Task: estimate the WC result for YTiCu₂Pd₄ (space group Pmm2, orthorhombic) (remark: doubtful: it includes the strain energy of another functional's geometry).
Answer: mixing energy relative to YTiPd₆ and YTiCu₆ in the Pmm2 structure -40.88 meV atom⁻¹